r2SCAN+rVV10 run on SnZnSbAs in R3m, No. 160, temperature: 600 K finished: median free path ℓ of the phonons that carry heat = 52 nm, median speed of heat-carrying phonons = 1.9 km/s, median τ of heat-carrying phonons = 32 ps
r2SCAN+U run on Ni3B7O13I in F-43c, at 300 K finished: median free path ℓ of the phonons that carry heat = 3.0 nm, median speed of heat-carrying phonons = 2.5 km/s, median τ of heat-carrying phonons = 1.1 ps
r2SCAN run on spinel WNa2O4, temperature: 300 K finished: median free path ℓ of the phonons that carry heat = 12 nm, median speed of heat-carrying phonons = 2.2 km/s, median τ of heat-carrying phonons = 5.3 ps
r2SCAN+U run on ErCrO3 in Pnma, at 300 K finished: median free path ℓ of the phonons that carry heat = 85 nm, median speed of heat-carrying phonons = 3.1 km/s, median τ of heat-carrying phonons = 25 ps
r2SCAN run on AlSiP in R3m, No. 160, temperature: 600 K finished: median free path ℓ of the phonons that carry heat = 75 nm, median speed of heat-carrying phonons = 4.4 km/s, median τ of heat-carrying phonons = 18 ps
r2SCAN run on α-CuAgPO4, temperature: 300 K finished: median free path ℓ of the phonons that carry heat = 5.1 nm, median speed of heat-carrying phonons = 1.8 km/s, median τ of heat-carrying phonons = 3.3 ps
r2SCAN run on Co4MnSe8 in F-43m, at 300 K finished: median free path ℓ of the phonons that carry heat = 86 nm, median speed of heat-carrying phonons = 2.1 km/s, median τ of heat-carrying phonons = 41 ps
r2SCAN run on CaTiN2 in Pmmn, at 600 K finished: median free path ℓ of the phonons that carry heat = 2.8 nm, median speed of heat-carrying phonons = 3.8 km/s, median τ of heat-carrying phonons = 0.84 ps